Computed values

Within r2SCAN+rVV10, the reaction N-Ti(NH2)2(NMe2)* + NH3 → N-Ti(NH2)3* + HNMe2 (co-reactant's ligand exchange; following N-H* + Ti(NMe2)4 → N-Ti(NMe2)3* + HNMe2 and then N-Ti(NMe2)3* + NH3 → N-Ti(NH2)(NMe2)2* + HNMe2 and then N-Ti(NH2)(NMe2)2* + NH3 → N-Ti(NH2)2(NMe2)* + HNMe2; the grafted Ti is bonded to one NH of the surface) on β-phase Si3N4(0001) at coverages of 6.0 NH2 nm⁻² and 6.0 NH nm⁻² (1.50 nm² cell) (remark: this method missed its lab check on barriers) is found to have an activation barrier (from the adsorbed state) of 0.98 eV, a transition-state energy (relative to the separated reactants) of 0.45 eV, a reverse barrier (from the adsorbed products) of 0.36 eV and an overall barrier (largest rise from any state to a later one, desorption included) of 0.98 eV.